DFT results

the gas-phase dissociative electron attachment e⁻ + WCl5(OiPr) → WCl4(OiPr) + Cl⁻
functional: ωB97M-V//ωB97X-D3(BJ)
remark: not checked against measurements; far from the other functionals
thermochemical threshold energy at 0 K: -1.53 eV

gas-phase dissociative electron attachment e⁻ + In(MeCp) → In + MeCp⁻
functional: PBE0-D3(BJ)//ωB97X-D3(BJ)
remark: not checked against measurements
thermochemical threshold energy at 0 K: 1.45 eV